According to scalar-relativistic ωB97M-V, an isolated pair of neutral K and Xe atoms (lowest electronic state found, relative to the separate atoms) (remark: not checked against measurements) has a pair potential V(r) at r = 3.25 Å of 0.205 eV, a pair potential V(r) at r = 3.5 Å of 0.111 eV and a pair potential V(r) at r = 3.75 Å of 0.067 eV.
At the LAK on r2SCAN geometries level, a Ga atom (bonded to 6 O at 1.91 to 2.12 Å) in amorphous InGaO_x (In/Ga = 1/1) (defect-free, quenched sample 2) (remark: such values missed their lab check; a learned potential made the glass) shows a ⁷¹Ga C_Q of 7.6 MHz.
At the transition-state theory on ωB97M(2)//PBE0-D3(BJ) level, the gas-phase reaction BiH2(SMe) → BiH + MeSH (remark: not checked against measurements; the products need a change of spin) shows a log10 k∞ (s⁻¹) at 200 °C of 0.0, a log10 k∞ (s⁻¹) at 300 °C of 2.3 and a log10 k∞ (s⁻¹) at 400 °C of 4.0.
According to r2SCAN-D4//PBE0-D3(BJ), the gas-phase reaction Pt(MeCp)HMe2 → Pt(MeCp)Me + CH4 (remark: not checked against measurements; a ground state's spin is unsure) has a 298 K reaction enthalpy of 101.1 kJ mol⁻¹.
According to r2SCAN+rVV10, t-HfO2 (space group P42/nmc) with 3.12% Si on cation sites and 3.12% uncompensated V_O per O site (stress-free, one quasi-random Hf31SiO62 cell) has a Si effective coordination number of 4.0, a mean bond length at Si sites of 1.670 Å, a Hf effective coordination number of 6.4, a mean bond length at Hf sites of 2.133 Å, an O effective coordination number of 3.2 and a mean bond length at O sites of 2.101 Å.
At the harmonic transition-state theory on optB88-vdW//rev-vdW-DF2 level, the reaction CH2CCHC(CH2)O* → CH2CCHCCH2* + O* on Ni/Si-terminated NiSi(010) (axes b < a < c) (remark: the same calculation in rev-vdW-DF2 missed its lab check on barriers) shows a log₁₀ of the forward rate constant k_f (s⁻¹) at 200 °C of 3.0, a log₁₀ of the forward rate constant k_f (s⁻¹) at 300 °C of 4.8, a log₁₀ of the forward rate constant k_f (s⁻¹) at 400 °C of 6.0 and a log10 of the backward rate constant in site⁻¹ s⁻¹ at 300 °C and unit coverages of -4.2.
According to harmonic transition-state theory on RPBE//rev-vdW-DF2, the decomposition of surface-bound CCHCHCHCHC to surface-bound CCHCHCHCC and H on Ir(111) with 5.8 coadsorbed O atoms per nm² (1.03 nm² cell) (remark: the barrier may be too high, as the path starts above the reactants' lowest state) has a log₁₀ of the forward rate constant k_f (s⁻¹) at 200 °C of -6.7, a log₁₀ of the forward rate constant k_f (s⁻¹) at 300 °C of -3.3, a log₁₀ of the forward rate constant k_f (s⁻¹) at 400 °C of -0.9 and a log10 of the backward rate constant in site⁻¹ s⁻¹ at 300 °C and unit coverages of 1.4.
At the optB88-vdW//rev-vdW-DF2 level, bond cleavage in SiH3Cl* giving SiH2Cl* + H* on Si-terminated C54-TiSi2(111) after preadsorption of 10.3 Cl atoms nm⁻² (1.36 nm² cell) (remark: the same calculation in rev-vdW-DF2 missed its lab check on clean surfaces' barriers; the layer has a lower arrangement that the search missed; the surface itself rearranges; counts from the reactant's rearranged layer; the top may be too high, as its layer is in a higher form than the reactant's; may include a further rebuilding of the surface) shows an apparent activation energy relative to the gas-phase reactant of 0.97 eV.
According to HSE06, near-interfacial nitrogen vacancy in the Si2N2O/Si(001) system (1.7 Å into the amorphous Si2N2O from interface 2, at a site bonded to 3 Si) (remark: one site in one model; a nearby site is lower; a lower state of another sort isn't counted; this method missed its lab check) has an effective correlation energy U for defect charge q = 0 of 0.36 eV.
At the RPBE//rev-vdW-DF2 level, the reaction Ru(chd)(CO)3* → Ru(cyclo[CH2CHCHCHCHCH])(CO)3* + H* on Ru(0001) precovered with 10.1 O per nm² (1.59 nm² cell, chd: 1,3-cyclohexadiene) (remark: the reactant is unbound in this method, so this means little; the top lies below the separated reactants or products) shows an energy barrier for the surface reaction from the adsorbed initial state of -0.59 eV.
According to r2SCAN+rVV10, RuCp2 adsorbed on bare monoclinic HfO2(-111) (coverage 0.76 per nm², intact) (remark: not checked against measurements) has an adsorption energy, negative when adsorption is favourable of -0.94 eV.
According to HSE06, Cl on S's site in free-standing monolayer MoS2 (2H) under 2% biaxial compression (remark: the spin is unsure; such sites, shapes and spins missed their lab check) has a net spin polarization N_↑ − N_↓ in the -1 charge state of 2 μB.
According to r2SCAN+SOC, LaCoSi3 (space group I4mm, no. 107) (r2SCAN structure) has an average Fermi velocity of 5.36 ×10⁵ m/s.
At the scalar-relativistic r2SCAN level, an isolated pair of neutral Cl and Os atoms (lowest electronic state found, classical scattering by the repulsive part of the potential, by centre-of-mass energy) (remark: not checked against measurements) shows a σ_m at 100 eV of 4.04 Å², a σ_m at 300 eV of 2.57 Å², a σ_m at 1000 eV of 1.40 Å² and a σ_m at 3000 eV of 0.719 Å².
At the harmonic transition-state theory on optB88-vdW//rev-vdW-DF2 level, bond cleavage in TaI5* yielding TaI4* + I* on ε-TaN(10-11) terminated by N atoms (remark: the same calculation in rev-vdW-DF2 missed its lab check on barriers; it probably has a faster way to split; no saddle, as the path falls straight to the products; a reactant or product has no intact minimum; further bonds break past the saddle) shows a log10 of the backward rate constant in site⁻¹ s⁻¹ at 300 °C and unit coverages of -3.0.
At the HISS level, F-doped amorphous In-Zn-O (one F_O, In:Zn = 1:2) (at an O site originally bonded to Zn at 1.92 Å, Zn at 1.99 Å, Zn at 2.06 Å, In at 2.28 Å) (remark: a learned potential made the glass; not checked against measurements; one site in one model; includes a lasting rearrangement of the glass) shows a reaction energy ΔE for V_O (charge 0) + ½F2 → filled site (charge +1) with E_F at the conduction band minimum (negative if favourable) of -4.71 eV and a reaction energy ΔE for V_O (charge +2) + ½F2 → filled site (charge +1) with E_F at the conduction band minimum (negative if favourable) of -5.00 eV.